clean GaAs (110), reaction PH3(g) → PH2* + H* (dissociative adsorption; PH2 goes to the Ga atom and H to the As atom) at two top atoms that face each other across a trough (bare Ga and bare As), 1.35 nm² cell | rev-vdW-DF2//r²SCAN+rVV10 (remark: not checked against measurements) | pre-reaction adsorption energy, negative when bound: -0.65 eV | energy of the product relative to the separated reactants: -0.16 eV
(001) surface of monoclinic HfO<sub>2</sub>, hydroxylated with 7.6 bridging OH per nm², reaction O-Zr(C5H5)(NMe2)2* + H2O → O-Zr(C5H5)(NMe2)(OH)* + HNMe2 (co-reactant's ligand exchange; following O-H* + ZrCp(NMe2)3 → O-Zr(C5H5)(NMe2)2* + HNMe2; the grafted Zr is bonded to two O and one OH of the surface), 1.06 nm² cell | rev-vdW-DF2//r²SCAN+rVV10 (remark: not checked against measurements) | reactant E<sub>ad</sub> (negative for exothermic adsorption): -0.84 eV | final-state energy with the by-product desorbed, referenced to the isolated reactants: -0.43 eV | reaction energy from separated reactants to separated products at the most favorable site found: -1.22 eV | reaction energy from isolated reactants to adsorbed products (before desorption): -1.08 eV | ΔE for desorption of the volatile product: 0.65 eV
surface-fluorinated α-Al<sub>2</sub>O<sub>3</sub>(0001), 15.3 F nm⁻², ligand transfer F* + CH3COCl → Cl* + CH3COF, which hands Cl to a top Al atom (originally bonded to 3 O and 3 F), 1.37 nm² cell | RPBE//r²SCAN+rVV10 (remark: not checked against measurements) | binding energy of the reactant on the surface before reaction (negative if bound): 0.14 eV | reaction energy from the separated reactants to the separated products, in the surface's lowest form found: 1.18 eV
β-Si3N4(0001) with 6.0 NH2 and 6.0 NH per nm², reaction N-H* + B(OiPr)3 → N-B(OiPr)2* + iPrOH (first ligand exchange), 1.50 nm² cell | rev-vdW-DF2//r²SCAN+rVV10 (remark: not checked against measurements) | reactant E<sub>ad</sub> (negative for exothermic adsorption): -0.71 eV | final-state energy with the by-product desorbed, referenced to the isolated reactants: -0.03 eV | reaction energy from isolated reactants to adsorbed products (before desorption): -0.44 eV | ΔE for desorption of the volatile product: 0.41 eV
SiO<sub>2</sub>(101) surface (α-cristobalite) bearing 4.9 OH/nm² as single silanols, reaction O-Sb(NMe2)2* + H → O-Sb(NMe2)(NMeCH2)* + H2 (hydrogen abstraction by a radical; following O-H* + Sb(NMe2)3 → O-Sb(NMe2)2* + HNMe2; the grafted Sb is bonded to one O of the surface), 1.63 nm² cell | RPBE//r²SCAN+rVV10 (remark: not checked against measurements) | pre-reaction adsorption energy, negative when bound: 0.06 eV | energy change on going from the separated reactants to the separated products: -0.74 eV | reaction energy from separated reactants to adsorbed products, before desorption: -0.74 eV | energy cost of desorbing the gaseous product from the surface: 0.00 eV
bare AlN(10-10), reaction B(C2H5)3(g) → B(C2H5)2* + C2H5* (dissociative adsorption; B(C2H5)2 goes to the N atom and C2H5 to the Al atom) at two bonded surface atoms (bare Al and bare N), 1.23 nm² cell | HSE06-D3(BJ)//r²SCAN+rVV10 (remark: not checked against measurements) | reactant E<sub>ad</sub> (negative for exothermic adsorption): -2.38 eV | energy of reaction from isolated reactants to product: -2.74 eV
H-terminated Si(100)-(2×1) (one H per dimer atom), etch step (*Si)SiBr3 + Br2(g) → *SiBr + SiBr4(g) (Br2 breaking the last Si-Si back bond; once the site has reacted with 2 HBr), 1.18 nm² cell | rev-vdW-DF2//r²SCAN+rVV10 (remark: not checked against measurements) | initial-state adsorption energy E<sub>ad</sub> (negative for binding): -0.38 eV
hydrogen-terminated 4H-SiC(0001) with one Si-H bond per top-layer Si atom, etch step (*C)3Si• + C2F6(g) → (*C)3SiF + CF3(CF2)(g) (the dangling bond taking F from C2F6), 0.98 nm² cell | HSE06-D3(BJ)//r²SCAN+rVV10 with a ωB97M-V cluster correction (remark: not checked against measurements; on the hexagonally stacked one of this polytype's two terraces) | initial-state adsorption energy E<sub>ad</sub> (negative for binding): -0.17 eV | ΣE(isolated products) − ΣE(isolated reactants): -1.39 eV | reaction energy from separated reactants to adsorbed products: -1.60 eV | energy required to desorb the volatile reaction product: 0.21 eV
Ge(001)-(2×1):H, reaction CH3(g) + H* → CH4(g) (abstraction by a radical) at a surface Ge atom, 2.56 nm² cell | RPBE//r²SCAN+rVV10 (remark: not checked against measurements) | pre-reaction adsorption energy, negative when bound: 0.15 eV | energy change on going from the separated reactants to the separated products: -1.70 eV | reaction energy from separated reactants to adsorbed products, before desorption: -1.62 eV | energy cost of desorbing the gaseous product from the surface: -0.09 eV
clean InAs (110), reaction Te(C2H5)2(g) → TeC2H5* + C2H5* (dissociative adsorption; TeC2H5 goes to the In atom and C2H5 to the As atom) at two bonded surface atoms (bare In and bare As), 1.57 nm² cell | r²SCAN+rVV10 (remark: not checked against measurements) | pre-reaction adsorption energy, negative when bound: -1.37 eV | energy of the product relative to the separated reactants: -1.53 eV
bare tetragonal SrTiO3(001), SrO-ended, etch step CH3F(g) → CH3 (on 1 O) + F (on 2 Sr), with the surface's Ti-O parted (CH3F breaking its C-F bond), 1.21 nm² cell | HSE06-D3(BJ)//r²SCAN+rVV10 (remark: not checked against measurements) | binding energy of the reactant on the surface before reaction (negative if bound): -0.45 eV | E(product) − E(separated reactants): -1.72 eV
bare wurtzite ZnO(10-10), reaction BCl3 → BCl2* + Cl* (dissociative adsorption), 1.34 nm² cell | rev-vdW-DF2//r²SCAN+rVV10 (remark: not checked against measurements) | reactant E<sub>ad</sub> (negative for exothermic adsorption): -2.31 eV | energy of reaction from isolated reactants to product: -2.66 eV
bare Re(0001), reaction CoCp(CO)2 → Co(C5H5)(CO)* + CO* (dissociative adsorption), 1.05 nm² cell | r²SCAN+rVV10 (remark: not checked against measurements) | pre-reaction adsorption energy, negative when bound: -3.94 eV | energy of the product relative to the separated reactants: -4.17 eV | energy of reaction from isolated reactants to product, at the best site identified: -4.27 eV
fivefold site on the (100) surface of ScF<sub>3</sub>, ligand transfer F* + SiCl(CH3)3 → Cl* + SiF(CH3)3, which hands Cl to a top Sc atom (originally bonded to 5 F), 1.62 nm² cell | HSE06-D3(BJ)//r²SCAN+rVV10 (remark: not checked against measurements) | binding energy of the reactant on the surface before reaction (negative if bound): -1.07 eV | energy change of reaction, separated reactants to products after desorption: -0.26 eV | reaction energy from the separated reactants to the adsorbed products, before desorption: -1.19 eV | desorption energy of the gaseous reaction product: 0.93 eV
InF<sub>3</sub>(01-12), ligand transfer F* + NbCl5 → Cl* + NbFCl4, which hands Cl to a top In atom (originally bonded to 6 F), 1.17 nm² cell | RPBE//r²SCAN+rVV10 (remark: not checked against measurements) | binding energy of the reactant on the surface before reaction (negative if bound): -0.47 eV | energy change of reaction, separated reactants to products after desorption: -0.48 eV
HfF<sub>4</sub>(100), ligand transfer F* + BCl3 → Cl* + BFCl2, which hands Cl to a top Hf atom (originally bonded to 6 F; already with 1 Cl in place of as many F), 1.52 nm² cell | HSE06-D3(BJ)//r²SCAN+rVV10 (remark: not checked against measurements) | binding energy of the reactant on the surface before reaction (negative if bound): -0.54 eV | energy change of reaction, separated reactants to products after desorption: -0.06 eV | reaction energy from the separated reactants to the adsorbed products, before desorption: -0.36 eV | desorption energy of the gaseous reaction product: 0.30 eV
beta-ZrF<sub>4</sub> (-111), ligand transfer F* + CCl4 → Cl* + CFCl3, which hands Cl to a top Zr atom (originally bonded to 6 F), 1.80 nm² cell | HSE06-D3(BJ)//r²SCAN+rVV10 (remark: not checked against measurements) | binding energy of the reactant on the surface before reaction (negative if bound): -0.54 eV | energy change of reaction, separated reactants to products after desorption: 0.01 eV | reaction energy from the separated reactants to the adsorbed products, before desorption: -0.47 eV | desorption energy of the gaseous reaction product: 0.48 eV
clean GaN(10-10), with one Mg atom in the nearest like top site that isn't bonded to the site, reaction NH3(g) → NH2* + H* (dissociative adsorption; NH2 goes to the Ga atom and H to the N atom) at two bonded surface atoms (bare Ga and bare N), 1.32 nm² cell | RPBE//r²SCAN+rVV10 (remark: not checked against measurements; the adsorbed state is at another site) | pre-reaction adsorption energy, negative when bound: -0.99 eV
amorphous Si2N2O with 1.7 NH2, 3.4 OH and 3.4 NH per nm², etch step (*N)(*O)2SiF + HF(g) → (*O)2SiF2 + *NH (HF breaking the Si-N back bond, with a neighbouring group of the surface as the proton's relay), at the Si that starts bonded to F at 1.59, O at 1.62, O at 1.62 and N at 1.70 Å, whose 1.70 Å bond breaks, 1.18 nm² cell | RPBE//r²SCAN+rVV10 (remark: not checked against measurements; one patch of a glass that a learned potential made; one site of one small amorphous model; the surface is metastable, as it has a lower form) | initial-state adsorption energy E<sub>ad</sub> (negative for binding): -0.48 eV
bare RuO2(110), reaction Ti(NMe2)4 → Ti(NMe2)3* + NMe2* (dissociative adsorption), 1.18 nm² cell | r²SCAN+rVV10 (remark: not checked against measurements; r2SCAN+rVV10's magnetism here may be an artefact) | pre-reaction adsorption energy, negative when bound: -2.69 eV | energy of reaction from isolated reactants to product, at the best site identified: -5.73 eV
θ-TaN(0001), with a full layer of NH in the places of the next N, reaction N-Ta(NMe2)4* + H → N-Ta(NMe2)3(NMeCH2)* + H2 (hydrogen abstraction by a radical; following N-H* + Ta(NMe2)5 → N-Ta(NMe2)4* + HNMe2; the grafted Ta is bonded to one N of the surface), 0.89 nm² cell | rev-vdW-DF2//r²SCAN+rVV10 (remark: not checked against measurements; its electronic state is in doubt) | pre-reaction adsorption energy, negative when bound: -0.19 eV | energy change on going from the separated reactants to the separated products: -1.07 eV | reaction energy from separated reactants to adsorbed products, before desorption: -1.14 eV | energy cost of desorbing the gaseous product from the surface: 0.07 eV
Si<sub>0.5</sub>Ge<sub>0.5</sub>(100)-(2×1), with one F on each dimer atom, etch step (*Ge)GeF3 + HF(g) → *GeH + GeF4(g) (HF breaking the last Ge-Ge back bond; once the site has reacted with 2 F2), 1.22 nm² cell | HSE06-D3(BJ)//r²SCAN+rVV10 (remark: not checked against measurements; one random arrangement of the alloy) | binding energy of the reactant on the surface before reaction (negative if bound): -0.36 eV | energy change of reaction, separated reactants to products after desorption: 0.40 eV | reaction energy from the separated reactants to the adsorbed products, before desorption: -0.03 eV | desorption energy of the gaseous reaction product: 0.43 eV
SnF<sub>4</sub>(001), ligand transfer F* + HCl → Cl* + HF, which hands Cl to a top Sn atom (originally bonded to 6 F), 1.65 nm² cell | ωB97M-V//r²SCAN+rVV10 (remark: not checked against measurements) | binding energy of the reactant on the surface before reaction (negative if bound): -0.25 eV | energy change of reaction, separated reactants to products after desorption: -0.36 eV
α-AlF<sub>3</sub>, (11-20) surface, ligand transfer F* + AlCl(CH3)2 → CH3* + AlFCl(CH3), which hands CH3 to a top Al atom (originally bonded to 5 F), 1.39 nm² cell | HSE06-D3(BJ)//r²SCAN+rVV10 (remark: not checked against measurements) | binding energy of the reactant on the surface before reaction (negative if bound): -2.26 eV | energy change of reaction, separated reactants to products after desorption: -0.16 eV | reaction energy from the separated reactants to the adsorbed products, before desorption: -2.39 eV | desorption energy of the gaseous reaction product: 2.23 eV
otherwise hydrogen-covered germanium (001)-(2×1) surface, reaction SiH3CH3(g) → SiH3* + CH3* (dissociative adsorption; SiH3 goes to the Sn atom and CH3 to the Ge atom) at neighbouring atoms of two dimers in one row (bare Ge and bare Sn), 2.56 nm² cell | HSE06-D3(BJ)//r²SCAN+rVV10 with a ωB97M-V cluster correction (remark: not checked against measurements) | pre-reaction adsorption energy, negative when bound: -0.60 eV | energy of the product relative to the separated reactants: -1.63 eV
LaF<sub>3</sub>(0001), ligand transfer F* + AlH(CH3)2 → H* + AlF(CH3)2, which hands H to a top La atom (originally bonded to 9 F), 1.33 nm² cell | rev-vdW-DF2//r²SCAN+rVV10 (remark: not checked against measurements) | binding energy of the reactant on the surface before reaction (negative if bound): -1.53 eV
bare Ni(111), etch step NF3(g) → 2 F (each on 3 Ni) + NF (on 3 Ni) (NF3 breaking its N-F bond), 0.83 nm² cell | RPBE//r²SCAN+rVV10 (remark: not checked against measurements) | binding energy of the reactant on the surface before reaction (negative if bound): 0.42 eV | E(product) − E(separated reactants): -3.83 eV
otherwise hydrogen-covered germanium (001)-(2×1) surface, reaction Ge2H6(g) → GeH3* + GeH3* (dissociative adsorption; GeH3 goes to the Ge atom and GeH3 to the P atom) at the two atoms of one dimer (bare Ge and bare P), 2.56 nm² cell | RPBE//r²SCAN+rVV10 (remark: not checked against measurements) | pre-reaction adsorption energy, negative when bound: 0.25 eV | energy of the product relative to the separated reactants: 0.07 eV
hydroxylated bixbyite In<sub>2</sub>O<sub>3</sub>(111) surface with a bridging OH density of 3.4 nm⁻², reaction O-SnMe(NMe2)2* + H2O → O-SnMe(NMe2)(OH)* + HNMe2 (co-reactant's ligand exchange; following O-H* + SnMe(NMe2)3 → O-SnMe(NMe2)2* + HNMe2; the grafted Sn is bonded to one O of the surface), 1.78 nm² cell | HSE06-D3(BJ)//r²SCAN+rVV10 (remark: not checked against measurements) | pre-reaction adsorption energy, negative when bound: -0.92 eV | energy change on going from the separated reactants to the separated products: -0.25 eV | reaction energy from separated reactants to adsorbed products, before desorption: -0.64 eV | energy cost of desorbing the gaseous product from the surface: 0.38 eV
clean InSb (110), reaction In(CH3)3(g) → In(CH3)2* + CH3* (dissociative adsorption; In(CH3)2 goes to the Sb atom and CH3 to the In atom) at two bonded surface atoms (bare In and bare Sb), 1.80 nm² cell | ωB97M-V//r²SCAN+rVV10 (remark: not checked against measurements) | pre-reaction adsorption energy, negative when bound: -0.84 eV | energy of the product relative to the separated reactants: -1.45 eV
bare In<sub>0.5</sub>Ga<sub>0.5</sub>As(110) slab, etch step *InCl + HCl(g) → *InCl-Cl + H (on 1 As) (HCl splitting its H-Cl bond; once the site has reacted with 1 HCl), 1.46 nm² cell | rev-vdW-DF2//r²SCAN+rVV10 (remark: not checked against measurements; the alloy is an ordered stand-in) | initial-state adsorption energy E<sub>ad</sub> (negative for binding): -0.58 eV
MgCl2(10-14), ligand transfer Cl* + SiI(CH3)3 → I* + SiCl(CH3)3, which hands I to a top Mg atom (originally bonded to 5 Cl), 1.56 nm² cell | RPBE//r²SCAN+rVV10 (remark: not checked against measurements) | binding energy of the reactant on the surface before reaction (negative if bound): 0.12 eV | energy change of reaction, separated reactants to products after desorption: 0.13 eV | reaction energy from the separated reactants to the adsorbed products, before desorption: 0.86 eV